Computed values

Crystal	System	Theory	Remark	Result
α-cristobalite SiO2(101) at a hydroxyl coverage of 4.9 nm⁻² (one OH per silanol Si)	reaction Ge-O-H* + AlMe3 → Ge-O-AlMe2* + CH4 (next cycle's ligand exchange; following O-H* + GeCl4 → O-GeCl3* + HCl and then O-GeCl3* + H2O → O-GeCl2(OH)* + HCl and then O-GeCl2(OH)* + H2O → O-GeCl(OH)2* + HCl and then O-GeCl(OH)2* + H2O → O-Ge(OH)3* + HCl; the grafted Ge is bonded to one O of the surface), simulation cell of area 1.63 nm²	HSE06-D3(BJ)//r2SCAN+rVV10	not checked against measurements	reactant E_ad (negative for exothermic adsorption) -1.18 eV; overall reaction energy ΔE (isolated reactants → isolated products) -1.96 eV; energy of the separated products relative to the separated reactants for the best site identified -2.54 eV; ΔE_rxn from separated reactants to products still adsorbed on the surface -2.25 eV; desorption energy E_des of the gaseous product 0.29 eV
hydroxylated α-Al2O3(0001), with 15.3 bridging OH per nm²	reaction O-Si(OEt)3* + H2O → O-Si(OH)(OEt)2* + EtOH (co-reactant's ligand exchange; following O-H* + Si(OEt)4 → O-Si(OEt)3* + EtOH; the grafted Si is bonded to one O of the surface), 1.37 nm² cell	RPBE//r2SCAN+rVV10	not checked against measurements	reactant E_ad (negative for exothermic adsorption) -0.16 eV; overall reaction energy ΔE (isolated reactants → isolated products) -0.37 eV; ΔE_rxn from separated reactants to products still adsorbed on the surface -0.08 eV; desorption energy E_des of the gaseous product -0.29 eV
β-Si3N4(0001) with NH2 at 6.0 × 10¹⁴ cm⁻² and NH at 6.0 × 10¹⁴ cm⁻²	reaction N-SiH2(NH2)* + NH3 → N-SiH(NH2)2* + H2 (co-reactant's ligand exchange; following N-H* + SiH2(NEt2)2 → N-SiH2(NEt2)* + HNEt2 and then N-SiH2(NEt2)* + NH3 → N-SiH2(NH2)* + HNEt2; the grafted Si is bonded to one NH of the surface), simulation cell of area 1.50 nm²	rev-vdW-DF2//r2SCAN+rVV10	not checked against measurements	reactant E_ad (negative for exothermic adsorption) -0.38 eV; overall reaction energy ΔE (isolated reactants → isolated products) -0.49 eV; energy of the separated products relative to the separated reactants for the best site identified -0.55 eV; ΔE_rxn from separated reactants to products still adsorbed on the surface -0.56 eV; desorption energy E_des of the gaseous product 0.06 eV
Si(100)-(2×1), with one H on each dimer atom	etch step (*Si)2(*SiH)SiH + HCl(g) → (*Si)(*SiH)SiHCl + *SiH (HCl breaking the Si-Si back bond; doped with P; P in place of a subsurface Si, two bonds from the site), 1.18 nm² cell	rev-vdW-DF2//r2SCAN+rVV10	not checked against measurements; a state is metallic, and so sensitive to the k-mesh	initial-state adsorption energy E_ad (negative for binding) -0.20 eV; reaction energy from separated reactants to product at the most favorable site found -0.20 eV
bare (110) surface of GaAs	etch step *GaBr + HBr(g) → *GaBr-Br + H (on 1 As), where Br is shared with Ga (HBr splitting its H-Br bond; once the site has reacted with 1 HBr), in-plane cell area of 1.35 nm²	rev-vdW-DF2//r2SCAN+rVV10	not checked against measurements	initial-state adsorption energy E_ad (negative for binding) -0.71 eV; relative energy of the product (separated reactants = 0) -0.54 eV
clean Al(111)	reaction SiH2Cl2 → SiH2Cl* + Cl* (dissociative adsorption), surface supercell of 1.10 nm²	RPBE//r2SCAN+rVV10	not checked against measurements	pre-reaction adsorption energy, negative when bound 0.04 eV; product energy referenced to the separated reactants 0.02 eV; reaction energy at the most stable site found, from separated reactants to product -0.11 eV
bare (110) surface of InAs	etch step CH2F2(g) → CH2F (on 1 As) + F (on 1 In) (CH2F2 breaking its C-F bond), in-plane cell area of 1.57 nm²	r2SCAN+rVV10	not checked against measurements	initial-state adsorption energy E_ad (negative for binding) -0.38 eV; relative energy of the product (separated reactants = 0) -0.73 eV